{"formula": "In22O32SnZn", "sg": "P-42m", "xc": "r2SCAN+rVV10", "V/N [Å³/atom]": 14.0}